Simulation summary

DFT-PBEsol predicts that MgScIrPb in F-43m (remark: without LO-TO splitting) has an ω_max(Γ) of 282 1/cm.
DFT-HSE06 gives CoBiS in Pmn21 (remark: without LO-TO splitting) an ω_max(Γ) of 341 1/cm.
PET-OMat-S (machine-learned potential) gives InHgBi2Sb2 in Pm (remark: without LO-TO splitting) an ω_max(Γ) of 126 1/cm.
DFT-r2SCAN gives Sc2TiZn in P4/mmm (remark: without LO-TO splitting) an ω_max(Γ) of 224 1/cm.
r2SCAN+D3(BJ) gives TiSnS2Se2 in Pm (at 6 GPa) (remark: without LO-TO splitting) an ω_max(Γ) of 354 1/cm.
DFT-HSE06 gives Na2CuNbS4 in I-42m (remark: without LO-TO splitting) an ω_max(Γ) of 421 1/cm.
MACE-MPA-0 (machine-learned potential) predicts that Pb6ZnSTe6 in R3m (remark: without LO-TO splitting) has an ω_max(Γ) of 210 1/cm.
r2SCAN+D3(BJ) predicts that 3R-Lu2CCl2 (1.5 GPa) (remark: without LO-TO splitting) has an ω_max(Γ) of 568 1/cm.